First-principles data

1. Al_Si defect near the interface of SiO₂ with the polar faces of Al₀.₂₅Ga₀.₇₅N, 5.7 Å into the amorphous SiO2 from interface 2, the N face, (000-1), of Al0.25Ga0.75N against SiO2, at a site bonded to 4 O: r2SCAN (remark: one site in one model; the same calculation in HSE06 missed its lab check) ε(0/-1) − E_VBM, Al₀.₂₅Ga₀.₇₅N 0.34 eV